| Crystal | Case | Functional | Remark | Et − EV (+5/+2, m-HfO2) [eV] |
|---|---|---|---|---|
| O vacancy with 2 N in place of 2 O beside it near the interface of monoclinic HfO2(001) on amorphous SiO2 | at a depth of 0.7 Å in monoclinic HfO2 from interface 1 | HSE06 | one site in one model; involves a charge at which two N have bonded as N2 or its anion; the defect moves or rebonds away from this site; a nearby site is lower; a lower state of another sort isn't counted; this method missed its lab check | 1.56 |